Simulation summary

When tetragonal ordered Al0.5In0.5Sb (P-4m2) is calculated with LDA, the lattice constant a is 4.425 Å, the lattice constant c is 6.251 Å, the density is 5.227 g/cm³ and the mean distance to the nearest neighbour is 2.682 Å.

When WMoCo6 (P-6m2) is calculated with PBEsol, the lattice constant a is 5.040 Å, the lattice constant c is 4.035 Å, the density is 11.85 g/cm³, the mean distance to the nearest neighbour is 2.461 Å, the shortest distance from W to its first shell of neighbours is 2.516 Å and the longest distance from W to its first shell of neighbours is 2.520 Å.